At the r2SCAN level, cementite (Fe3C) [Pnma] shows an average QTAIM atomic volume of Fe of 9.9 Å3 and an average QTAIM atomic volume of C of 8.8 Å3.
According to r2SCAN, CuAgNaF$_{6}$ [P4$_{2}$nm, no. 102] has a cell volume per atom of 12.8 Å3/atom.
According to r2SCAN, Zn$_{3}$Au$_{2}$Rh$_{2}$ [R-3m, no. 166] has a Rh–Zn nearest-neighbor distance of 2.53 Å and an Au–Zn nearest-neighbor distance of 2.62 Å.
At the r2SCAN level, LaMgCu2Ge2 [P-3m1] shows an E$_{form}$ of -0.53 eV atom⁻¹.
According to r2SCAN, Sr2ScAg3Sn4 [P-4m2] has a per-atom electron population of the occupied Sn(5p) states of 3.4 and an occupied Sn 5p band centre relative to E$_{F}$ of -2.09 eV.
According to r2SCAN+U+rVV10, C$_{4}$H$_{12}$CoO$_{9}$ [Cc, no. 9] has an E$_{form}$ of -0.96 eV atom⁻¹.
At the r2SCAN level, La3Pt2Ga4 [C2/m] shows a per-atom electron population of the occupied Ga(4s) states of 1.1, an occupied Ga 4s band centre relative to E$_{F}$ of -6.25 eV, a per-atom electron population of the occupied Ga(4p) states of 2.1 and an occupied Ga 4p band centre relative to E$_{F}$ of -2.24 eV.
At the r2SCAN level, PbLi$_{2}$TeO$_{6}$ [Pnn2, no. 34] shows an average QTAIM atomic volume of Li of 3.2 Å3, an average QTAIM atomic volume of Pb of 13.8 Å3, an average QTAIM atomic volume of Te of 8.6 Å3 and an average QTAIM atomic volume of O of 14.5 Å3.
According to r2SCAN, Al$_{11}$RhBa [C2/m, no. 12] has a spectral extent of optical hyperbolicity of 0.00 eV and an average interband ε₂ between 800 and 2500 nm of 68.
According to r2SCAN shifted to the HSE06 gap, Np$_{3}$K$_{4}$RbO$_{12}$ [Im-3m, no. 229] has a refractive index in the long-wavelength limit of 1.92, an electronic contribution to the dielectric constant of 3.70, a real part of the complex refractive index at 589 nm of 1.98, an Abbe number V$_{d}$ of 22, a lowest photon energy with direct absorption coefficient α$_{dir}$ ≥ 1 μm⁻¹ of 3.97 eV and a calculated energy difference ΔE (absorption onset minus band gap) of 1.11 eV.
According to r2SCAN, Ga$_{3}$CuSr$_{4}$ [Pmm2, no. 25] has a cell volume per atom of 30.5 Å3/atom.
At the r2SCAN level, Ir$_{2}$RhMo [Amm2, no. 38] shows a color coordinate L* of 84, an a* (CIELAB colour) of 0.00, a b* coordinate in CIELAB colour space of -2 and a CIELAB chroma C* of 2.
At the r2SCAN level, Ga$_{4}$AuIrY$_{2}$ [Amm2, no. 38] shows a resistivity–mean free path product along the worst axis of 29.1 ×10⁻¹⁶ Ω m².
At the r2SCAN level, SnZn$_{2}$Rh$_{5}$ [I4/mmm, no. 139] shows a Rh–Zn nearest-neighbor distance of 2.60 Å, a distance between nearest rhodium atoms of 2.73 Å and a Rh–Sn nearest-neighbor distance of 2.73 Å.
According to r2SCAN, TbAg2In [Fm-3m] has a plasma energy ħω_p of 4.96 eV, a v$_{F}$,rms of 7.65 ×10⁵ m/s and a ρ$_{0}$ × λ of 16.3 ×10⁻¹⁶ Ω m².
According to r2SCAN, PrFeSi2 [Cmcm] has a plasma energy ħω_p of 1.90 eV, a v$_{F}$,rms of 2.58 ×10⁵ m/s, a ρ$_{0}$ × λ of 38.9 ×10⁻¹⁶ Ω m², an ω$_{p}$,min of 1.83 eV, a largest principal plasma frequency of 1.97 eV and a ρ$_{0λ}$ along the best axis of 36.5 ×10⁻¹⁶ Ω m².
According to r2SCAN+U+rVV10, CsMgTiI6 (cesium magnesium titanium iodide) [C2, No. 5] has an energy above the convex hull of 61 meV atom⁻¹, a density of 3.96 g/cm³ and a formation enthalpy with spin-orbit coupling of -1.166 eV atom⁻¹.
At the r2SCAN level, FeMo$_{12}$Si$_{3}$ [Pmmm, no. 47] shows a maximum local spin magnetic moment μ$_{spin}$ within a sphere of 2.89 μ_B.
According to r2SCAN, Al$_{3}$Cu [Pnma, no. 62] has an unscreened plasma energy of the conduction electrons of 6.06 eV, a minimum principal-axis bare plasma energy ħω_p,min of 5.04 eV, a position of the lowest plasmon resonance of 15.76 eV, a −ε′/ε″ (633 nm) of 0.65, a solar absorptance of an opaque sample of 22 % and a daylight transmission at 10 nm thickness of 8 %.
At the r2SCAN level, the 193Ir Mössbauer spectrum of Cu$_{3}$Ir$_{2}$La$_{3}$ [Cmcm, no. 63] shows an Ir Mössbauer isomer shift with respect to iridium metal of 2.03 mm/s.
At the r2SCAN+rVV10 level, Pb$_{2}$TlLiBr$_{6}$ [R3, no. 146] shows a cell volume per atom of 33.6 Å3/atom.
At the r2SCAN+rVV10 level, Bi$_{2}$InK$_{2}$Cs [Ibam, no. 72] shows a zz component of the Cs electric-field-gradient tensor in its principal axis system of -12.6 ×10²¹ V/m², a Cs-site field-gradient asymmetry parameter of 0.02, a Cs quadrupolar coupling magnitude of 1.05 MHz, a highest Cs NQR frequency of 0.225 MHz, a zz component of the K electric-field-gradient tensor in its principal axis system of -2.17 ×10²¹ V/m² and a K-site field-gradient asymmetry parameter of 0.26.
At the r2SCAN level, SnPd$_{3}$Sb$_{2}$ [P2$_{1}$/m, no. 11] shows an ε$_{1}$ at 633 nm of -9.5 and an imaginary part of the dielectric function at 633 nm of 19.
According to r2SCAN+rVV10, GaInMgSe$_{4}$ [I-4, no. 82] has a zz component of the Mg electric-field-gradient tensor in its principal axis system of 0.038 ×10²¹ V/m², a Mg-site field-gradient asymmetry parameter of 0.00, a Mg quadrupolar coupling magnitude of 0.183 MHz, a highest Mg NQR frequency of 0.055 MHz, a zz component of the In electric-field-gradient tensor in its principal axis system of -0.034 ×10²¹ V/m² and an In-site field-gradient asymmetry parameter of 0.00.